amorphous Ta–N (77 at.% Ta and 23 at.% N)
functional: r2SCAN meta-GGA
remark: a learned potential made the glass; some cells are partly ordered
harmonic heat capacity at 500 K: 0.166 kJ/(kg K)
harmonic heat capacity at 600 K: 0.169 kJ/(kg K)

amorphous Mg54Ti21Fe18Ni7
functional: r2SCAN meta-GGA
remark: a learned potential made the glass; the alloy has partly unmixed
harmonic heat capacity at 100 K: 0.383 kJ/(kg K)
harmonic heat capacity at 150 K: 0.506 kJ/(kg K)
harmonic heat capacity at 200 K: 0.568 kJ/(kg K)
harmonic heat capacity at 250 K: 0.600 kJ/(kg K)
harmonic heat capacity at 300 K: 0.620 kJ/(kg K)
harmonic heat capacity at 400 K: 0.640 kJ/(kg K)

amorphous Ge–Te–Se (5 at.% Ge, 88 at.% Te and 7 at.% Se)
functional: r2SCAN+rVV10
remark: a learned potential made the glass
harmonic heat capacity at 500 K: 0.203 kJ/(kg K)
harmonic heat capacity at 600 K: 0.204 kJ/(kg K)

amorphous ZnSiGaOx (Zn:Si:Ga = 66:22:12)
functional: r2SCAN+rVV10
remark: a learned potential made the glass
harmonic heat capacity at 100 K: 0.242 kJ/(kg K)
harmonic heat capacity at 150 K: 0.346 kJ/(kg K)
harmonic heat capacity at 200 K: 0.426 kJ/(kg K)
harmonic heat capacity at 250 K: 0.487 kJ/(kg K)
harmonic heat capacity at 300 K: 0.534 kJ/(kg K)
harmonic heat capacity at 400 K: 0.597 kJ/(kg K)

amorphous AlSiOx (Al:Si = 73:27)
functional: r2SCAN+rVV10
remark: a learned potential made the glass
harmonic heat capacity at 500 K: 1.00 kJ/(kg K)
harmonic heat capacity at 600 K: 1.06 kJ/(kg K)

amorphous GaBiTeOx (Ga:Bi:Te = 38:36:26)
functional: r2SCAN+rVV10
remark: a learned potential made the glass
harmonic heat capacity at 100 K: 0.162 kJ/(kg K)
harmonic heat capacity at 150 K: 0.221 kJ/(kg K)
harmonic heat capacity at 200 K: 0.265 kJ/(kg K)
harmonic heat capacity at 250 K: 0.298 kJ/(kg K)
harmonic heat capacity at 300 K: 0.322 kJ/(kg K)
harmonic heat capacity at 400 K: 0.352 kJ/(kg K)

amorphous AlLaBSiOx (Al:La:B:Si = 46:24:16:14)
functional: r2SCAN+rVV10
remark: a learned potential made the glass
harmonic heat capacity at 500 K: 0.693 kJ/(kg K)
harmonic heat capacity at 600 K: 0.730 kJ/(kg K)

amorphous ZrAlO (atomic ratio Zr:Al:O = 18.2:18.2:63.6)
functional: r2SCAN+rVV10
remark: a learned potential made the glass
harmonic heat capacity at 100 K: 0.186 kJ/(kg K)
harmonic heat capacity at 150 K: 0.309 kJ/(kg K)
harmonic heat capacity at 200 K: 0.412 kJ/(kg K)
harmonic heat capacity at 250 K: 0.493 kJ/(kg K)
harmonic heat capacity at 300 K: 0.554 kJ/(kg K)
harmonic heat capacity at 400 K: 0.634 kJ/(kg K)

amorphous BiZrTaOx (Bi:Zr:Ta = 55:23:22)
functional: r2SCAN+rVV10
remark: a learned potential made the glass
harmonic heat capacity at 500 K: 0.315 kJ/(kg K)
harmonic heat capacity at 600 K: 0.323 kJ/(kg K)

amorphous Fe–Co–B (76 at.% Fe, 10 at.% Co and 14 at.% B)
functional: r2SCAN meta-GGA
remark: a learned potential made the glass; some cells are partly ordered
harmonic heat capacity at 100 K: 0.237 kJ/(kg K)
harmonic heat capacity at 150 K: 0.332 kJ/(kg K)
harmonic heat capacity at 200 K: 0.387 kJ/(kg K)
harmonic heat capacity at 250 K: 0.420 kJ/(kg K)
harmonic heat capacity at 300 K: 0.441 kJ/(kg K)
harmonic heat capacity at 400 K: 0.464 kJ/(kg K)

amorphous Ge–As–Te–Se (26 at.% Ge, 5 at.% As, 44 at.% Te and 25 at.% Se)
functional: r2SCAN+rVV10
remark: a learned potential made the glass
harmonic heat capacity at 100 K: 0.189 kJ/(kg K)
harmonic heat capacity at 150 K: 0.218 kJ/(kg K)
harmonic heat capacity at 200 K: 0.232 kJ/(kg K)
harmonic heat capacity at 250 K: 0.239 kJ/(kg K)
harmonic heat capacity at 300 K: 0.243 kJ/(kg K)
harmonic heat capacity at 400 K: 0.247 kJ/(kg K)

amorphous TaTiBaOx (Ta:Ti:Ba = 75:15:10)
functional: r2SCAN+rVV10
remark: a learned potential made the glass
harmonic heat capacity at 100 K: 0.139 kJ/(kg K)
harmonic heat capacity at 150 K: 0.202 kJ/(kg K)
harmonic heat capacity at 200 K: 0.250 kJ/(kg K)
harmonic heat capacity at 250 K: 0.287 kJ/(kg K)
harmonic heat capacity at 300 K: 0.315 kJ/(kg K)
harmonic heat capacity at 400 K: 0.352 kJ/(kg K)

amorphous SiC (atomic ratio Si:C = 44:56, mass density 2.352 g cm⁻³)
functional: r2SCAN+rVV10
remark: a learned potential made the glass
harmonic heat capacity at 500 K: 1.04 kJ/(kg K)
harmonic heat capacity at 600 K: 1.11 kJ/(kg K)

amorphous C:H (5 at.% H, mass density 3.084 g cm⁻³)
functional: r2SCAN+rVV10
remark: a learned potential made the glass; the glass is under strong stress
harmonic heat capacity at 500 K: 1.23 kJ/(kg K)
harmonic heat capacity at 600 K: 1.42 kJ/(kg K)

amorphous In–Si–Te (11 at.% In, 21 at.% Si and 68 at.% Te)
functional: r2SCAN+rVV10
remark: a learned potential made the glass
harmonic heat capacity at 100 K: 0.170 kJ/(kg K)
harmonic heat capacity at 150 K: 0.196 kJ/(kg K)
harmonic heat capacity at 200 K: 0.210 kJ/(kg K)
harmonic heat capacity at 250 K: 0.218 kJ/(kg K)
harmonic heat capacity at 300 K: 0.223 kJ/(kg K)
harmonic heat capacity at 400 K: 0.229 kJ/(kg K)

amorphous Co–Nb–Si (65 at.% Co, 20 at.% Nb and 15 at.% Si)
functional: r2SCAN meta-GGA
remark: a learned potential made the glass
harmonic heat capacity at 100 K: 0.215 kJ/(kg K)
harmonic heat capacity at 150 K: 0.292 kJ/(kg K)
harmonic heat capacity at 200 K: 0.334 kJ/(kg K)
harmonic heat capacity at 250 K: 0.357 kJ/(kg K)
harmonic heat capacity at 300 K: 0.371 kJ/(kg K)
harmonic heat capacity at 400 K: 0.386 kJ/(kg K)

amorphous Co–Cr–B (74 at.% Co, 5 at.% Cr and 21 at.% B)
functional: r2SCAN meta-GGA
remark: a learned potential made the glass
harmonic heat capacity at 100 K: 0.225 kJ/(kg K)
harmonic heat capacity at 150 K: 0.322 kJ/(kg K)
harmonic heat capacity at 200 K: 0.381 kJ/(kg K)
harmonic heat capacity at 250 K: 0.418 kJ/(kg K)
harmonic heat capacity at 300 K: 0.443 kJ/(kg K)
harmonic heat capacity at 400 K: 0.471 kJ/(kg K)

amorphous Si–S (29 at.% Si and 71 at.% S)
functional: r2SCAN+rVV10
remark: a learned potential made the glass
harmonic heat capacity at 100 K: 0.336 kJ/(kg K)
harmonic heat capacity at 150 K: 0.457 kJ/(kg K)
harmonic heat capacity at 200 K: 0.549 kJ/(kg K)
harmonic heat capacity at 250 K: 0.614 kJ/(kg K)
harmonic heat capacity at 300 K: 0.660 kJ/(kg K)
harmonic heat capacity at 400 K: 0.715 kJ/(kg K)

amorphous Ge–S (29 at.% Ge and 71 at.% S)
functional: r2SCAN+rVV10
remark: a learned potential made the glass
harmonic heat capacity at 100 K: 0.282 kJ/(kg K)
harmonic heat capacity at 150 K: 0.375 kJ/(kg K)
harmonic heat capacity at 200 K: 0.435 kJ/(kg K)
harmonic heat capacity at 250 K: 0.474 kJ/(kg K)
harmonic heat capacity at 300 K: 0.499 kJ/(kg K)
harmonic heat capacity at 400 K: 0.527 kJ/(kg K)

amorphous Co–W–B (56 at.% Co, 13 at.% W and 31 at.% B)
functional: r2SCAN meta-GGA
remark: a learned potential made the glass
harmonic heat capacity at 100 K: 0.165 kJ/(kg K)
harmonic heat capacity at 150 K: 0.237 kJ/(kg K)
harmonic heat capacity at 200 K: 0.284 kJ/(kg K)
harmonic heat capacity at 250 K: 0.317 kJ/(kg K)
harmonic heat capacity at 300 K: 0.339 kJ/(kg K)
harmonic heat capacity at 400 K: 0.367 kJ/(kg K)

amorphous Si0.58C0.111N0.309:H (19 at.% H, mass density 2.020 g cm⁻³)
functional: r2SCAN+rVV10
remark: a learned potential made the glass
harmonic heat capacity at 100 K: 0.237 kJ/(kg K)
harmonic heat capacity at 150 K: 0.405 kJ/(kg K)
harmonic heat capacity at 200 K: 0.555 kJ/(kg K)
harmonic heat capacity at 250 K: 0.683 kJ/(kg K)
harmonic heat capacity at 300 K: 0.789 kJ/(kg K)
harmonic heat capacity at 400 K: 0.945 kJ/(kg K)

amorphous Ge–As–Te (29 at.% Ge, 41 at.% As and 30 at.% Te)
functional: r2SCAN+rVV10
remark: a learned potential made the glass
harmonic heat capacity at 500 K: 0.272 kJ/(kg K)
harmonic heat capacity at 600 K: 0.274 kJ/(kg K)

amorphous Hf83Al17 oxide
functional: r2SCAN+rVV10
remark: a learned potential made the glass
harmonic heat capacity at 500 K: 0.351 kJ/(kg K)
harmonic heat capacity at 600 K: 0.364 kJ/(kg K)

amorphous titanium hafnium zirconium oxide (Ti0.39Hf0.37Zr0.24O2)
functional: r2SCAN+rVV10
remark: a learned potential made the glass
harmonic heat capacity at 500 K: 0.478 kJ/(kg K)
harmonic heat capacity at 600 K: 0.495 kJ/(kg K)